{"formula": "intermetallic IrCu₇", "sg": "#225", "case": "neutral missing iridium atom (v_Ir), 32-site supercell, μ_Cu at the Cu-rich limit", "xc": "DFT (r2SCAN)", "defect formation enthalpy ΔHf [eV]": 1.89}
{"formula": "Cs₄O₅Sb₂", "sg": "#8", "case": "neutral missing cesium atom (v_Cs) (site 4 of 4), 44-atom supercell, referenced to the pure elements", "xc": "WC", "remark": "doubtful: it includes the strain energy of another functional's geometry", "defect formation enthalpy ΔHf [eV]": 3.34}